Computed values

Compound, Space group, Case, Functional, Remark, Work function [eV]
MgRuCoSi (magnesium ruthenium cobalt silicide), "F-43m, cubic", "(110) surface, film thickness 8.2 Å", r2SCAN, -, 4.19
Fe-Ni compound FeNi4, -, "(100) slab, ~7 Å thick ({211} of the parent cubic lattice), outermost Ni replaced by Pd", PBEsol, -, 4.95
Ti2MnIn, P4/mmm, "(110) surface, 8.5 Å film", r2SCAN+rVV10, -, 4.62
Sc-Rh-Cu compound ScRhCu2, "I4/mmm, tetragonal", "(100) surface, film thickness 5.5 Å", r2SCAN, -, 4.13
Ti-Ta-W-Al compound TiTaWAl, "P4mm, tetragonal", "(110) surface, film thickness 9.2 Å", optB88-vdW, -, 4.99
YSc2ZrSb2 (yttrium scandium zirconium antimonide), "I4mm, tetragonal", "(100) surface, film thickness 4.2 Å", r2SCAN+SOC, -, 3.41
W-Pt-Pd compound W2PtPd3, -, "(110) slab, ~9 Å thick, indexed on the ordered crystal's axes", HSE06, -, 5.16
Ba-Sr-Mg compound Ba2SrMg, "P4mm, tetragonal", "(110) surface, film thickness 6.0 Å", PBEsol, -, 2.50
Ca-Y-Au compound Ca2Y2Au3, "R-3m, rhombohedral", "(0001) surface, film thickness 16.3 Å", PBEsol, -, 2.77
Mg2Rh, Cmcm, "(110) surface, 12.4 Å film", r2SCAN+rVV10, -, 3.60
Zr-Co compound Zr4Co, "Ibam, orthorhombic", "(010) surface, film thickness 12.6 Å", N12, -, 3.21
Au-Ga compound Au2Ga5, -, "(001) slab, ~10 Å thick, indexed on the ordered crystal's axes", HSE06, -, 4.24
Ag4Cu, -, "(001) film, about 11 Å thick ({103} on the underlying tetragonal axes), with Pd for the outermost Ag", r2SCAN, -, 4.67
YRhGe (yttrium rhodium germanide), "Pnma, orthorhombic", "(110) surface, film thickness 9.1 Å", HISS, -, 3.56
Ti4CrAlN2, P-6m2, "(11-20) surface, 4.4 Å film", LDA, -, 3.28
Ti3RhPt2, P4/mmm, "(110) surface, 8.0 Å film", WC, -, 3.78
Ir-Rh compound Ir2Rh, "Immm, orthorhombic", "(001) surface, film thickness 8.1 Å", HISS, -, 4.61
B2 ThSb (110), -, film thickness 8.1 Å, HSE06, -, 3.58
Mg-In compound Mg2In7, "P-31m, trigonal", "(0001) surface, film thickness 21.9 Å", r2SCAN+SOC, "doubtful: the k-mesh, or the interpolation on it, may be too coarse", 4.10
Sr-Rh compound Sr2Rh, "Fm-3m, cubic", "(110) surface, film thickness 10.2 Å", PBEsol, -, 2.84
Mg3La4Ge, P4/mmm, "(110) surface, 8.3 Å film", HSE06, -, 3.23
HfTiSi, P4/nmm, "(101) surface, 9.9 Å film", r2SCAN+SOC, -, 3.15
Mg-Pd-Al compound Mg3Pd4Al2, "P-3m1, trigonal", "(0001) surface, film thickness 8.4 Å", rev-vdW-DF2, -, 3.32
Ca-Ag-Zn compound CaAg2Zn2, "I4/mmm, tetragonal", "(100) surface, film thickness 6.2 Å", PBEsol, -, 3.70